At the r²SCAN+U shifted to the HSE06 gap level, FeSbO4 (space group I-4m2) shows a refractive index extrapolated to infinite wavelength of 2.01, an electronic contribution to the dielectric constant of 4.03, a refractive index at 589 nm of 2.07, a double refraction at long wavelengths of 0.007, a birefringence value (Δn) at λ = 589 nm of 0.022 and an Abbe number of 21.

At the r²SCAN+rVV10 level, InMg2Sb2 (space group P-3m1) shows a mean atomic volume of 27.6 Å^3/atom.

At the r²SCAN level, Pb3NiY5 (space group P63/mcm) shows a mean atomic volume of 27.0 Å^3/atom.

Measurements on K2TaF7 (P21/c) find a refractive index of 1.414 (single crystal, at 589 nm, least principal value). According to r²SCAN shifted to the HSE06 gap, K2TaF7 (space group Pnma) has a refractive index extrapolated to infinite wavelength of 1.46, an electronic contribution to the dielectric constant of 2.12, a refractive index at 589 nm of 1.47, a double refraction at long wavelengths of 0.018, a birefringence value (Δn) at λ = 589 nm of 0.019 and an Abbe number of 82.

According to r²SCAN+rVV10, InYLi2Br6 (space group R3) has a Bader volume averaged over Li sites of 4.0 Å^3, a Bader volume averaged over Y sites of 15.1 Å^3, a Bader volume averaged over In sites of 30.7 Å^3 and a Bader volume averaged over Br sites of 38.7 Å^3.

At the r²SCAN level, NiWB2 (space group Pnma) shows a bulk modulus of 326 GPa.

According to r²SCAN, Y4P3Se (space group I4/mmm) has a number of 4d electrons per yttrium atom in filled states of 2.0, a number of 3p electrons per phosphorus atom in filled states of 4.0, an occupied P 3p band centre relative to EF of -3.03 eV, a number of 4p electrons per selenium atom in filled states of 4.6 and an occupied Se 4p band centre relative to EF of -4.83 eV.

According to r²SCAN+U, PtNiCuO4 (space group Imma) has a Bader volume averaged over Cu sites of 11.7 Å^3, a Bader volume averaged over Ni sites of 8.5 Å^3, a Bader volume averaged over Pt sites of 12.2 Å^3 and a Bader volume averaged over O sites of 11.1 Å^3.

According to r²SCAN+rVV10, C6H6ClN3O2 (space group Pc) has an n-type DOS effective mass of 8.9 m₀, an effective DOS Nc (T = 300 K) of 6.7e+20 per cm³, a gap to the next-higher conduction band of 0.06 eV, an effective hole mass of 3.4 m₀, a valence-band density-of-states effective mass of 3.5 m₀ and an effective density of states for holes at T = 300 K of 1.7e+20 per cm³.

At the r²SCAN level, Al4Pd3MgLa2 (space group P-4m2) shows a Bader partial charge averaged over La sites of 1.50 e, a Bader partial charge averaged over Mg sites of 1.44 e, a Bader partial charge averaged over Pd sites of -2.42 e and a Bader partial charge averaged over Al sites of 0.71 e.

According to r²SCAN+rVV10 shifted to the HSE06 gap, Ag4SBr2 (space group P21/m) has an index of refraction at 589 nm for light polarized 32° from the c-axis of 2.60, a refractive index nb at 589 nm of 2.76 and a refractive index at 589 nm for light polarized at 17° to a of 2.88.

According to r²SCAN, TiCa2O4 (space group Fddd) has an elastic constant C44 of 14.3 GPa, an elastic constant C55 of 41.4 GPa and an elastic constant C66 of 36.0 GPa.

According to r²SCAN, GaNi8Sb2 (space group C2/m) has a nickel 3d density of states at the Fermi energy per eV per nickel atom of 0.82, a gallium 4s density of states at the Fermi energy per eV per gallium atom of 0.053, a gallium 4p density of states at the Fermi energy per eV per gallium atom of 0.22, an antimony 5s density of states at the Fermi energy per eV per antimony atom of 0.092 and an antimony 5p density of states at the Fermi energy per eV per antimony atom of 0.33.

According to r²SCAN+rVV10, PaY2Tl2S6 (space group C2/m) has a Bader volume averaged over Tl sites of 31.7 Å^3, a Bader volume averaged over Y sites of 14.5 Å^3, a Bader volume averaged over Pa sites of 20.1 Å^3 and a Bader volume averaged over S sites of 31.7 Å^3.

According to r²SCAN, AlNiTa2 (space group P4mm) has an unscreened plasma energy of the conduction electrons of 4.55 eV, a minimum principal-axis bare plasma energy ħω_p,min of 3.89 eV, a lowest plasmon energy ħω_pl of 20.31 eV, an αs (opaque sample) of 40 %, a VLT (10 nm film) of 22 % and a hyperbolic window width of 0.00 eV.

According to r²SCAN, NaCl-type HgSe has a Bader volume averaged over Hg sites of 22.2 Å^3 and a Bader volume averaged over Se sites of 25.1 Å^3.